Calculated properties

According to PBE, Ga2AlPAs2 [Imm2] (+1% biaxial strain in the (001) plane, other dimensions held) has a m_h* (harmonic average over directions) of 0.165 m_0, an E_strained − E_unstrained of 2.001 meV/atom and a mean biaxial stress (tension positive) of 1.502 GPa. According to PBEsol, HfN2V [#123] (ferromagnetic (110) planes stacked antiferromagnetically) has a DOS within ~0.4 eV of E_F of 0.663 states/eV per atom, a highest spin moment of any atom of 1.018 Bohr magnetons and a total energy referenced to the ferromagnetically initialised calculation of -22.27 meV per V atom. At the PBEsol level, GeSi5W3 [#8] ((001) plane strained biaxially by +3.6%) shows a DOS within ~0.2 eV of E_F of 0.190 states/eV per atom, an E_strained − E_unstrained of 51.82 meV/atom and a mean biaxial stress (tension positive) of 15.65 GPa. According to GFN1-xTB (tight binding), ordered Ga0.8Al0.2P [#82] has a cell volume per atom of 22 Å3/atom.